DFT results

We ran r2SCAN on the (100) face of tantalum germanide (Ta₅Ge₃) [No. 140] (Ta termination above Ge) and found that its tensile surface stress averaged over directions is 2.8 N/m.